Calculations on tetragonal Cs₂GeCl₃Br (space group I4mm) with MACE-MPA-0 (machine-learned potential) yield a softest optical mode frequency at q = 0 (negative if unstable) of -121.4 cm-1.

With SevenNet-0+D3(BJ) (machine-learned potential), we obtain for rhombohedral Sc₄InAl₂N₇ (space group R-3m) a softest optical mode frequency at q = 0 (negative if unstable) of 79.08 cm-1.

With GGA-PBEsol, we obtain for tetragonal CsRbBrI (space group P4/mmm) (-3% uniaxial strain along [100]) a softest optical mode frequency at q = 0 (negative if unstable) of 22.24 cm-1, an average high-frequency dielectric constant of 2.754 and a directionally averaged long-wavelength refractive index of 1.660.

Calculations on orthorhombic Hf₅Ga₆ (space group Cmmm) with PET-MAD-S 1.6 (machine-learned potential) yield a softest optical mode frequency at q = 0 (negative if unstable) of 51.30 cm-1.